Calculations on the (201) face of tetragonal ordered Y2In0.5Al0.5Si2 (P4/m, tetragonal) with r²SCAN yield an E_vac − EF of 3.8 eV. Calculations on the (100) face of orthorhombic WReB (Ima2, orthorhombic) with r²SCAN yield an E_vac − EF of 5.0 eV. With r²SCAN, we obtain for the (150) face of orthorhombic LaSnBi (Cmcm, orthorhombic) an E_vac − EF of 3.8 eV. Calculations on the (211) face of cubic ordered Ta0.5Nb0.5Re (Fm-3m, cubic) with r²SCAN yield an E_vac − EF of 4.1 eV. Calculations on the (0001) face of trigonal K3Na4Mn12Ga4As12Te4 (P-3m1, trigonal) with r²SCAN yield an E_vac − EF of 1.7 eV. Calculations on the (110) face of tetragonal LaNiSi (I4_1md, tetragonal) (no spin) with r²SCAN yield an E_vac − EF of 3.3 eV. Calculations on the (100) surface of Sc2Ta2C3N (I4/mmm) with r²SCAN yield an E_vac − EF of 3.5 eV. Calculations on the (10-11) face of hexagonal TiBeB (P6_3/mmc, hexagonal) with r²SCAN yield an E_vac − EF of 3.6 eV. With GGA-PBEsol, we obtain for the (102) face of tetragonal TiNbRu2 (P4/mmm, tetragonal) an E_vac − EF of 4.5 eV. With r²SCAN, we obtain for the (101) face of tetragonal Pd2S (P4_2/nnm, tetragonal) an E_vac − EF of 5.4 eV. With r²SCAN, we obtain for the (221) surface of CsCl-type CaPd (Pm-3m) an E_vac − EF of 3.0 eV. Calculations on the (110) face of tetragonal ordered MnGa0.5Al0.5Si (P4mm, tetragonal) (no spin) with r²SCAN yield an E_vac − EF of 4.4 eV. Calculations on the (310) surface of NbW3 (Pm-3n) with r²SCAN yield an E_vac − EF of 4.3 eV. Calculations on the (213) surface of CaAg2Si2 (I4/mmm) with r²SCAN yield an E_vac − EF of 3.9 eV. With r²SCAN+rVV10, we obtain for the (130) face of orthorhombic Ba3Bi2O (Cmcm, orthorhombic) an E_vac − EF of 3.4 eV. Calculations on the (01-13) surface of Ca2LaN2 (P-3m1) with r²SCAN+rVV10 yield an E_vac − EF of 2.4 eV. With r²SCAN+rVV10, we obtain for the (0001) surface of Ni3AlTe2 (P63/mmc) (no spin) an E_vac − EF of 4.4 eV. Calculations on the (221) surface of RhPtAl2 (Fm-3m) with GGA-PBEsol yield an E_vac − EF of 4.6 eV. Calculations on the (110) surface of TlSb2O6 (P42/mnm) with r²SCAN yield an E_vac − EF of 5.5 eV. Calculations on the (113) face of tetragonal ScZrPd6 (P4/mmm, tetragonal) with r²SCAN yield an E_vac − EF of 4.3 eV. Calculations on the (20-23) face of hexagonal PdAg (P6_3/mmc, hexagonal) with r²SCAN yield an E_vac − EF of 4.7 eV. With r²SCAN, we obtain for the (11-20) face of rhombohedral VW4 (R-3m, rhombohedral) an E_vac − EF of 4.8 eV. With r²SCAN, we obtain for the (10-12) surface of LiRh3Ge6 (P-3m1) an E_vac − EF of 4.1 eV. With GGA-PBEsol, we obtain for the (110) face of tetragonal InBi (indium bismuthide) (P4/mmm, tetragonal) an E_vac − EF of 4.0 eV.